Simulation summary

Compound	Case	Method	Remark	Fermi level, counted upwards from the conduction band minimum, at which the ion takes two electrons and parts into a neutral O vacancy and a distant ion (charge +1) [eV]
Cl_O in amorphous Ga-Zn oxide (Ga:Zn = 1:2)	at an O site with original bond lengths of 1.83 and 1.85 Å (Ga–O) and 1.99 Å (Zn–O)	r2SCAN meta-GGA	a learned potential made the glass; not checked against measurements; one site in one model; includes a lasting rearrangement of the glass	0.39